At the r2SCAN level, an In atom (neighbours O at 2.12, 2.12, 2.14, 2.16, 2.29 and 2.36 Å; nearest metal Ga at 3.05 Å; 3.98 Å from the defect) at an O vacancy (charge +2; the missing O was bonded to 2 In and 2 Ga; nearest metals In at 2.2 Å, Ga at 2.4 Å, In at 2.5 Å, Ga at 2.6 Å and Ga at 3.4 Å) in amorphous oxide of In and Ga in the atomic ratio 3:1 (remark: not checked against measurements; a learned potential made the glass; includes a lasting rearrangement of the glass; without the cell's charged background, about 0.2 eV higher per unit of positive charge; with the core hole its sign may differ) shows an initial-state In 1s binding-energy shift (relative to its element's mean in the defect-free film) of -0.10 eV and an initial-state In 1s binding-energy shift (relative to the same atom without the defect) of 0.44 eV.